First-principles data

formula & symmetry & theory & remark & mixing enthalpy with respect to I$\bar{4}$ Hg$_{2}$SiS$_{4}$ and I$\bar{4}$ Hg$_{2}$SiSe$_{4}$ [meV/atom] \\
\hline
Hg$_{2}$SiSeS$_{3}$ & P1, No. 1 & HSE06 & doubtful: it includes the strain energy of another functional's geometry & 1.493 \\